Simulation summary

With r2SCAN, we obtain for the V<sub>Ge</sub>–P<sub>Si</sub> center in zinc-blende SiGe (an ordered alloy, net spin 0 μB at charge -1 and 1 μB at charge -2) (remark: the same atoms are lower as another defect; one charge would lose its carrier to a band; this method missed its lab check) a (1-/2-) defect level above the top of the valence band of 0.82 eV and a (1-/2-) defect level below the bottom of the conduction band of -0.04 eV.